dissociation of adsorbed NH3 into adsorbed NH2 and H on C-precovered Mo(321) (9.0 C atoms per nm²), slab area 1.11 × 10⁻¹⁴ cm² per cell
functional: RPBE//rev-vdW-DF2
remark: the surface itself rearranges; the search may have missed a lower arrangement of the layer; may include a further rebuilding of the surface; any barrier to entering the layer is left out
transition-state level on the energy profile, with the gas-phase reactant as zero: 0.25 eV